With rVV10, we obtain for a sheet of RhPoBr [C2/m] (1 layer) an electron affinity χ of 4.3 eV. Calculations on monoclinic AgPdSr2 (010) [P2_1/m, No. 11] (slab thickness = 9.2 Å) with HISS yield an average DOS within approximately ±0.2 eV of the Fermi level of 0.524 states/eV per atom.